First-principles data

formula & space group & theory & remark & alloy formation enthalpy from the Cmmm parent compounds VIr and WIr [meV atom⁻¹] \\
\hline
VWIr2 & Imma & DFT-LDA & doubtful: it includes the strain energy of another functional's geometry & 23.48 \\